| Crystal | Space group | Theory | Result |
|---|---|---|---|
| Ir2PdZnB2 | Cc | PET-MAD-S 1.6 (machine-learned potential) | arithmetic mean of the Voigt and Reuss shear moduli 70.31 GPa; VRH Young's modulus 190.2 GPa; largest normal-mode wavenumber at the simulation cell's Brillouin-zone center 780.0 cm-1 |
| Al4BAs4Sb | Cm, monoclinic | PBE+D4 | arithmetic mean of the Voigt and Reuss shear moduli 44.16 GPa; VRH Young's modulus 110.8 GPa; Poisson's ratio (Hill) 0.255; H_V (empirical estimate) 6.668 GPa |
| CsPbCl2F | Cmmm, orthorhombic | PET-MAD-S 1.6 (machine-learned potential) | arithmetic mean of the Voigt and Reuss shear moduli 11.65 GPa; VRH Young's modulus 29.92 GPa; largest normal-mode wavenumber at the simulation cell's Brillouin-zone center 386.7 cm-1; Poisson's ratio (Hill) 0.284; longitudinal wave speed c_L in a polycrystal 2.904 km/s; shear sound speed (polycrystalline) 1.595 km/s |
| HgZnSSe | P3m1 | PET-OMAD-S+D3(BJ) (machine-learned potential) | arithmetic mean of the Voigt and Reuss shear moduli 18.56 GPa; VRH Young's modulus 50.87 GPa; C11 89.20 GPa; C12 54.07 GPa; C13 47.29 GPa; C33 115.7 GPa |
| Ga6P2NAs3 | P31m, trigonal | DFT-PBE | arithmetic mean of the Voigt and Reuss shear moduli 46.39 GPa; VRH Young's modulus 115.5 GPa; largest normal-mode wavenumber at the simulation cell's Brillouin-zone center 509.2 cm-1; ΔH_mix relative to Ga2PAs (P3m1) and Ga2NAs (P3m1) -21.96 meV atom⁻¹ |
| WMoN2 | P3m1, trigonal | SevenNet-l3i5 (machine-learned potential) | arithmetic mean of the Voigt and Reuss shear moduli 57.78 GPa; VRH Young's modulus 162.5 GPa; C11 360.5 GPa; C12 194.2 GPa; C13 245.3 GPa; C33 617.6 GPa |
| Mg3La3Tl2Ga | P-6 | PET-OMat-S (machine-learned potential) | arithmetic mean of the Voigt and Reuss shear moduli 28.65 GPa; VRH Young's modulus 71.15 GPa; largest normal-mode wavenumber at the simulation cell's Brillouin-zone center 219.5 cm-1; ΔH_mix relative to MgLaTl (P-62m) and MgLaGa (P-62m) 2.156 meV atom⁻¹ |
| Pt2CuAl6 | P-3m1, trigonal | PET-MAD-S 1.6 (machine-learned potential) | arithmetic mean of the Voigt and Reuss shear moduli 43.12 GPa; VRH Young's modulus 114.9 GPa; C11 169.1 GPa; C12 86.89 GPa; C13 82.02 GPa; C33 187.7 GPa |
| Cu2ZrWO6 | R-3, rhombohedral | PET-OMAD-S (machine-learned potential) | arithmetic mean of the Voigt and Reuss shear moduli 71.59 GPa; VRH Young's modulus 192.7 GPa; C11 353.1 GPa; C12 176.2 GPa; C13 156.6 GPa; C33 236.2 GPa |
| RbLuOS | R3m, rhombohedral | DFT-PBE | arithmetic mean of the Voigt and Reuss shear moduli 33.76 GPa; VRH Young's modulus 84.71 GPa; C11 119.0 GPa; C12 39.96 GPa; C13 23.13 GPa |
| Cd3ZnTe2Se2 | Amm2, orthorhombic | PET-OMAD-S+D3(BJ) (machine-learned potential) | arithmetic mean of the Voigt and Reuss shear moduli 15.18 GPa; VRH Young's modulus 41.48 GPa; largest normal-mode wavenumber at the simulation cell's Brillouin-zone center 193.7 cm-1; ΔH_mix relative to Cd3ZnTe4 (Amm2) and Cd3ZnSe4 (Amm2) 15.84 meV atom⁻¹; Poisson's ratio (Hill) 0.366; longitudinal wave speed c_L in a polycrystal 3.481 km/s |
| SnGeSi2O8 | Cmm2, orthorhombic | PBEsol+D3 | arithmetic mean of the Voigt and Reuss shear moduli 125.2 GPa; VRH Young's modulus 320.5 GPa; Poisson's ratio (Hill) 0.280 |
| Mg5ZnSi2O10 | C2/m, monoclinic | rigid-ion Morse (force field) | arithmetic mean of the Voigt and Reuss shear moduli 71.77 GPa; VRH Young's modulus 185.3 GPa; largest normal-mode wavenumber at the simulation cell's Brillouin-zone center 972.2 cm-1; Poisson's ratio (Hill) 0.291; longitudinal wave speed c_L in a polycrystal 8.348 km/s; shear sound speed (polycrystalline) 4.535 km/s |
| Pb4TeS3 | Pm-3m, cubic | MACE-MPA-0 (machine-learned potential) | arithmetic mean of the Voigt and Reuss shear moduli 22.36 GPa; VRH Young's modulus 57.54 GPa; Poisson's ratio (Hill) 0.286; longitudinal wave speed c_L in a polycrystal 3.181 km/s; shear sound speed (polycrystalline) 1.740 km/s; Debye temperature (elastic) 186.8 K |
| In4AlP5 | R3m, rhombohedral | PET-OMat-S (machine-learned potential) | arithmetic mean of the Voigt and Reuss shear moduli 33.45 GPa; VRH Young's modulus 85.08 GPa; C11 112.3 GPa; C12 40.09 GPa; C13 32.34 GPa; C33 125.0 GPa |
| NiClI | R3m, rhombohedral | DFT (LDA) | arithmetic mean of the Voigt and Reuss shear moduli 16.02 GPa; VRH Young's modulus 40.94 GPa; C11 87.44 GPa; C12 25.23 GPa; C13 12.69 GPa; C33 33.79 GPa |
| LuSc3Au4Sn4 | P-43m, cubic | r²SCAN+rVV10 | arithmetic mean of the Voigt and Reuss shear moduli 52.00 GPa; VRH Young's modulus 133.5 GPa; largest normal-mode wavenumber at the simulation cell's Brillouin-zone center 232.1 cm-1; ΔH_mix relative to ScAuSn (F-43m) and LuAuSn (F-43m) 2.692 meV atom⁻¹; Poisson's ratio (Hill) 0.284; longitudinal wave speed c_L in a polycrystal 4.232 km/s |
| NbWSi4 | C2/m, monoclinic | PET-OMat-S (machine-learned potential) | arithmetic mean of the Voigt and Reuss shear moduli 146.4 GPa; VRH Young's modulus 349.5 GPa; Poisson's ratio (Hill) 0.193 |
| MgZn3Si4N8 | P1, triclinic | PET-MAD-S 1.6 (machine-learned potential) | arithmetic mean of the Voigt and Reuss shear moduli 119.2 GPa; VRH Young's modulus 296.8 GPa; largest normal-mode wavenumber at the simulation cell's Brillouin-zone center 933.3 cm-1; ΔH_mix relative to ZnSiN2 (Pna21) and MgSiN2 (Pna21) -1.357 meV atom⁻¹; Poisson's ratio (Hill) 0.244; longitudinal wave speed c_L in a polycrystal 8.895 km/s |
| Ta2W2O11 | R-3m | PBE+D3(BJ) | arithmetic mean of the Voigt and Reuss shear moduli 25.89 GPa; VRH Young's modulus 66.63 GPa; C11 151.1 GPa; C12 70.12 GPa; C13 27.77 GPa; C33 39.67 GPa |
| InAlSe3 | R3c, rhombohedral | DFT-PBEsol | arithmetic mean of the Voigt and Reuss shear moduli 28.77 GPa; VRH Young's modulus 76.08 GPa; C11 120.1 GPa; C12 59.93 GPa; C13 43.33 GPa |
| InGaS3 | R32, rhombohedral | DFT (LDA) | arithmetic mean of the Voigt and Reuss shear moduli 29.23 GPa; VRH Young's modulus 79.36 GPa; C11 147.6 GPa; C12 85.28 GPa; C13 58.52 GPa; C33 139.0 GPa |
| TiSiO4 | Pmn21 | SevenNet-0 (machine-learned potential) | arithmetic mean of the Voigt and Reuss shear moduli 131.2 GPa; VRH Young's modulus 333.7 GPa; largest normal-mode wavenumber at the simulation cell's Brillouin-zone center 870.5 cm-1 |
| Ge3SnSi2N8 | Pm, monoclinic | PET-MAD-S 1.6 (machine-learned potential) | arithmetic mean of the Voigt and Reuss shear moduli 79.81 GPa; VRH Young's modulus 209.7 GPa; largest normal-mode wavenumber at the simulation cell's Brillouin-zone center 1006 cm-1; ΔH_mix relative to Ge3Si3N8 (P-6) and Ge3Sn3N8 (P-6) 59.38 meV atom⁻¹ |